Calculated properties

- kesterite Cu2GeTe4Zn, Fe-for-Ge substitution, 1/4 substitution: HISS (remark: doubtful: the run may have ended in a false, metastable or unconverged electronic or spin state) computed gap between filled and empty levels 0.000 eV